First-principles data

r²SCAN gives a (10-10) slab of η-Fe5Si3 an electron work function of 4.88 eV.
r2SCAN+rVV10 predicts that Ba3Sn2O7 (space group I4/mmm) has a net magnetization of 0.00 μB/atom.
r²SCAN gives rhombohedral BaReSbO7 (space group R-3) an area-weighted mean surface energy from the Wulff construction of 0.31 J m⁻², an area fraction of the dominant facet family in the Wulff shape of 55 %, a degree of flatness of the equilibrium particle shape of 2.49, an elongation ratio of the Wulff shape of 1, an ECS sphericity of 0.79 and an E_f of a 5 nm nanoparticle of -2.058 eV per atom.
r2SCAN+rVV10 predicts that SnGeSe2 (space group R3m) has a bulk modulus of 38 GPa.
r²SCAN predicts that rhombohedral Zn3BeTe4 (space group R3m) has an ε∞ (r2SCAN) of 7.57.
the study of a defect (r2SCAN, along one configuration coordinate) gives lithium substituting for beryllium in cubic Be3N2 (space group Ia-3) a room-temperature spectral width of the acceptor emission of 0.59 eV and a defect Huang-Rhys factor S of 5.4.
r²SCAN gives orthorhombic Zr36Cd18N19 (space group Amm2) a ΔEf of -1.10 eV per atom.
r²SCAN predicts that a hydrogen interstitial defect in tetragonal Ir2BeSi (space group P4/mmm) has a binding energy of a single interstitial H atom of -1.69 eV, an effective volume of one added hydrogen atom of 4.5 Å3 and a M_tot(host cell + one H atom) − M_tot(host cell) of 0.00 μ_B.